FeSb2O6 (P42/mnm); HSE06; net magnetization 0.45 μB/atom
In7Te10 (R32), Fe substituting for In (site 1 of 3), 1 in 14; r2SCAN; cell parameter a 15.26 Å; cell parameter along the c axis 18.98 Å; average bond length at the dopant site (4 nearest neighbors) 2.647 Å; relative change in volume per atom -1.311 %